DFT results

At the DFT (r2SCAN) level, Ir₃Y₂Si₅ in Ibam, orthorhombic shows a magnetic moment per atom of 0.00 μB per atom.
At the DFT (r2SCAN) level, KLuF4 in P21/m shows a volume of 13.5 Å³/atom.